DFT results

According to RPBE on r2SCAN geometries, substitutional Sn on the Ta site in amorphous Ni50Ta50 (averaged over the different sites) (remark: the same calculation in r2SCAN missed its lab check; a learned potential made the glass; only 2 sites gave a value; sites were chosen for an easy hop of the host's atom) has an activation energy offset from tantalum self-diffusion by vacancy hopping (migration energy difference minus vacancy binding energy) of -0.58 eV. According to r2SCAN meta-GGA, substitutional Be on the Ta site in amorphous TaB2 (averaged over the different sites) (remark: not checked against measurements; a learned potential made the glass; some hops end in hardly any well; some hops differ from the host atom's; only 2 sites gave a value; sites were chosen for an easy hop of the host's atom) has an activation energy offset from tantalum self-diffusion by vacancy hopping (migration energy difference minus vacancy binding energy) of -0.85 eV. According to r2SCAN meta-GGA, substitutional Pt on the Ta site in amorphous TaC (averaged over the different sites) (remark: not checked against measurements; a learned potential made the glass; other atoms move most in some hops; some hops don't start from their lowest state; only 2 sites gave a value; sites were chosen for an easy hop of the host's atom) has an activation energy offset from tantalum self-diffusion by vacancy hopping (migration energy difference minus vacancy binding energy) of -1.11 eV. At the PBEsol on r2SCAN geometries level, In on Ta's site in amorphous Cu50Ta50 (mean over sites) (remark: the same calculation in r2SCAN missed its lab check; a learned potential made the glass; only 2 sites gave a value; sites were chosen for an easy hop of the host's atom) shows an activation energy offset from tantalum self-diffusion by vacancy hopping (migration energy difference minus vacancy binding energy) of -0.69 eV. At the RPBE on r2SCAN geometries level, substitutional Pt on the Ta site in amorphous Ru50Ta50 (averaged over the different sites) (remark: the same calculation in r2SCAN missed its lab check; a learned potential made the glass; only 2 sites gave a value; sites were chosen for an easy hop of the host's atom) shows an activation energy offset from tantalum self-diffusion by vacancy hopping (migration energy difference minus vacancy binding energy) of 0.32 eV.